GeSi3 in Pmc21 was studied in DFT (LDA), where its calculated energy of the lowest unoccupied state relative to the highest occupied state equals 0.149 eV and its calculated maximum gap around the Fermi energy equals 0.234 eV. C replacing N (site 2 of 2) in orthorhombic Sc2YN3 in No. 71 (x_C = 16.7%) was studied in vdW-DF2, where its calculated energy of the lowest unoccupied state relative to the highest occupied state equals 0.000 eV. A neutral Se vacancy in rocksalt PbSe in No. 225 (simulation box of 32 atoms) was studied in AM05 (remark: doubtful: the moment doesn't fit the electron count, so bands are partly filled on this k-mesh), where its calculated energy of the lowest unoccupied state relative to the highest occupied state equals 0.000 eV. Within revPBE, rhombohedral ordered Zn0.5Hg0.5S0.5Te0.5 in No. 160 is found to have a calculated energy of the lowest unoccupied state relative to the highest occupied state of 0.000 eV. Pb replacing Sb in half-Heusler PtYSb (1-in-8 replacement) was studied in DFT-PBE, where its calculated energy of the lowest unoccupied state relative to the highest occupied state equals 0.000 eV. Within HSEsol, a neutral Si vacancy (next to 1 Ge and 3 Si) in trigonal GeSi2 in No. 164 (simulation box of 24 atoms) (remark: doubtful: the step to a band edge, which was taken from another method's bands, may not hold here) is found to have a calculated energy of the lowest unoccupied state relative to the highest occupied state of 0.000 eV. Within r²SCAN+rVV10, a neutral Se vacancy (6-fold site) in rhombohedral Sb2Se3 in No. 166 (simulation box of 35 atoms) is found to have a calculated energy of the lowest unoccupied state relative to the highest occupied state of 0.000 eV. Within DFT-PBEsol, neutral antisite Al on the P sublattice (next to 1 Al and 3 Ga) in monoclinic AlGa5P2As4 in No. 6 (simulation box of 24 atoms) is found to have a calculated energy of the lowest unoccupied state relative to the highest occupied state of 0.000 eV. Within WC, As replacing Te in rhombohedral CdPbSTe in No. 160 (x_As = 25%) is found to have a calculated energy of the lowest unoccupied state relative to the highest occupied state of 0.000 eV. Within DFT (LDA), trigonal ordered In0.5Ga0.375Al0.125N in No. 156 is found to have a calculated energy of the lowest unoccupied state relative to the highest occupied state of 0.081 eV. A neutral Ga vacancy in tetragonal Ga2InN3 in No. 119 (+2% biaxial epitaxial strain on (001) (ordered-phase indexing), 30-atom simulation cell) was studied in HSE06@PBE, where its calculated energy of the lowest unoccupied state relative to the highest occupied state equals 0.485 eV, its total magnetic moment per cell equals 3 μB and its maximum site-projected spin moment equals 0.241 μB. A neutral As vacancy in rhombohedral BiAs in No. 160 (simulation box of 32 atoms) was studied in DFT-r2SCAN, where its calculated energy of the lowest unoccupied state relative to the highest occupied state equals 0.000 eV. Within HSE06@PBE, trigonal ordered In0.5Ga0.5Se0.5Te0.5 in No. 156 (remark: doubtful: the step to a band edge, which was taken from another method's bands, may not hold here) is found to have a calculated energy of the lowest unoccupied state relative to the highest occupied state of 0.000 eV. Within vdW-DF2, Sn replacing Sb in orthorhombic ordered In0.5Ga0.5P0.5Sb0.5 in No. 25 (1-in-8 replacement) is found to have a calculated energy of the lowest unoccupied state relative to the highest occupied state of 0.000 eV. Within DFT-PBEsol, Zn substituting for Ga (site 1 of 4) in InGa2AlAs4 in R3m (1 in 12) (remark: doubtful: it relaxed to a cell whose proportions differ from the given one's by over 8%) is found to have a calculated energy of the lowest unoccupied state relative to the highest occupied state of 0.000 eV. Within DFT-r2SCAN, neutral antisite Sb on the In sublattice (next to 3 P and 1 Sb) in monoclinic ordered InP0.4As0.2Sb0.4 in No. 8 (simulation box of 30 atoms) is found to have a calculated energy of the lowest unoccupied state relative to the highest occupied state of 0.000 eV. A neutral Al-on-Sb antisite in Al3PAsSb in Cm (54-atom cell) was studied in PBE+D3(BJ), where its calculated energy of the lowest unoccupied state relative to the highest occupied state equals 0.068 eV. Within DFT-PBEsol, Bi replacing Sn in orthorhombic SnFeCu2S4 in No. 42 (1-in-4 replacement) is found to have a calculated energy of the lowest unoccupied state relative to the highest occupied state of 0.000 eV. Within DFT (LDA), a neutral native Ga interstitial in trigonal ordered In0.75Ga0.125Al0.125N in No. 156 (simulation box of 32 atoms) is found to have a calculated energy of the lowest unoccupied state relative to the highest occupied state of 0.000 eV. Br replacing S (4-fold site) in a sheet of BiCaS2F (x_Br = 25%) was studied in PBE+D3(BJ), where its calculated energy of the lowest unoccupied state relative to the highest occupied state equals 0.000 eV. Within DFT-r2SCAN, Si replacing In in InSb (1-in-16 replacement) is found to have a calculated energy of the lowest unoccupied state relative to the highest occupied state of 0.000 eV. Within HSE03, neutral antisite Ga on the Te sublattice in trigonal ordered GaTe0.25Se0.75 in No. 156 (simulation box of 32 atoms) is found to have a calculated energy of the lowest unoccupied state relative to the highest occupied state of 0.000 eV. Within DFT-PBEsol, N replacing O in orthorhombic Ag2O in No. 67 (12.5% N-doped, under +1.6% (110) epitaxial strain) is found to have a calculated energy of the lowest unoccupied state relative to the highest occupied state of 0.000 eV. Within DFT-PBE, neutral antisite In on the Ga sublattice (site 1 of 3) in rhombohedral ordered In0.4Ga0.6As in No. 160 (simulation box of 30 atoms) is found to have a calculated energy of the lowest unoccupied state relative to the highest occupied state of 0.000 eV. A neutral Se vacancy in trigonal SnTiS3Se in No. 156 (simulation box of 24 atoms) was studied in PBE+D3(BJ), where its calculated energy of the lowest unoccupied state relative to the highest occupied state equals 0.000 eV. Within GFN1-xTB (tight binding), a neutral Ge vacancy (site 4 of 4) in triclinic ordered Si0.5Ge0.5 in No. 1 (simulation box of 32 atoms) is found to have a calculated energy of the lowest unoccupied state relative to the highest occupied state of 0.000 eV. Neutral antisite Mn on the Ni sublattice in orthorhombic NiMnF4 in No. 65 (simulation box of 24 atoms) was studied in DFT-PBEsol, where its calculated energy of the lowest unoccupied state relative to the highest occupied state equals 0.673 eV. Ga3PAsSb in P3m1 was studied in PBE+D3, where its calculated energy of the lowest unoccupied state relative to the highest occupied state equals 0.000 eV. A neutral Si interstitial in GeSi2N4 in I-42d (28-atom cell) was studied in HSE06@PBE, where its calculated energy of the lowest unoccupied state relative to the highest occupied state equals 1.505 eV. Within DFT-PBEsol, rhombohedral GeSb2SeTe3 in No. 160 (with -1.5% equibiaxial strain parallel to (0001) in the ordered crystal's frame) is found to have a calculated energy of the lowest unoccupied state relative to the highest occupied state of 0.132 eV. Ga replacing Mg (site 5 of 5) in monoclinic Mg5CaTe6 in No. 8 (x_Ga = 20%) was studied in DFT-PBEsol, where its calculated energy of the lowest unoccupied state relative to the highest occupied state equals 0.000 eV. Within PBE+D3(BJ), Br replacing Se (site 2 of 2) in hexagonal WSSe in No. 187 (1-in-16 replacement) (remark: doubtful: the cell isn't fully relaxed) is found to have a calculated energy of the lowest unoccupied state relative to the highest occupied state of 0.000 eV.